Formula  Case  Functional  Remark  Zn 1s binding energy shift in the initial-state approximation, relative to the Zn mean in the pristine film [eV]  Initial-state Zn 1s core-level binding energy shift relative to the same atom in the defect-free structure [eV]
amorphous InGaZnO4 (cooled at 270 K/ps)  Zn atom (bonded to 4 O; 2.42 Å from the defect) (the higher in shift of 2 such) at an O vacancy holding two H (charge +2; as one H on metal and a hydroxyl; the missing O was bonded to 2 Ga and 1 Zn; nearest metals Ga at 1.8 Å, Zn at 1.9 Å, Ga at 2.4 Å, In at 2.8 Å and Zn at 3.6 Å)  r2SCAN meta-GGA  not checked against measurements; a learned potential made the glass; includes a lasting rearrangement of the glass; without the cell's charged background, about 0.2 eV higher per unit of positive charge; with the core hole its sign may differ  0.85  0.62